DFT results

Sr2NiCuSb2 (space group P-6m2, no. 187) / r2SCAN+rVV10 / DOS at E_F: 0.48 per eV per atom
HfPdAl (space group P-62m, no. 189) / r2SCAN meta-GGA / ⟨V_Bader⟩(Hf): 14.4 Å3 / ⟨V_Bader⟩(Pd): 26.9 Å3 / ⟨V_Bader⟩(Al): 10.6 Å3
cesium monosilicide (space group P-43n, no. 218) / r2SCAN meta-GGA / Si–Si nearest-neighbor distance: 2.41 Å / d_NN(Cs–Si): 3.59 Å
Sc2Fe3Ga4 (space group Fmmm, no. 69) / r2SCAN meta-GGA / resistivity–mean free path product along the worst axis: 15.6 ×10⁻¹⁶ Ω m² / spin polarisation of the current: 50 %
GeSi (space group C2/m, no. 12) / HSE06 hybrid DFT / computed minimum direct energy gap: 1.54 eV / computed band gap in the presence of spin-orbit coupling: 1.34 eV [experiment: Si0.5Ge0.5 (alloy, amorphous): optical gap = 1.43 eV (film, hydrogenated a-Si,Ge:H, about 50 at.% Ge, magnetron sputtered, Tauc plot)]
Li2AmF6 (space group P-31m, no. 162) / r2SCAN shifted to the HSE06 gap / refractive index at 589 nm (E ⊥ c): 1.58 / real part of the refractive index for E ∥ c at 589 nm: 1.62
Sc2ZrCo (space group P4/mmm, no. 123) / r2SCAN meta-GGA / ⟨V_Bader⟩(Sc): 12.6 Å3 / ⟨V_Bader⟩(Zr): 29.8 Å3 / ⟨V_Bader⟩(Co): 23.9 Å3
SrCaZn10 (space group Pmmm, no. 47) / r2SCAN meta-GGA / average Bader charge of Sr: 1.31 e / average Bader charge of Ca: 1.37 e / average Bader charge of Zn: -0.27 e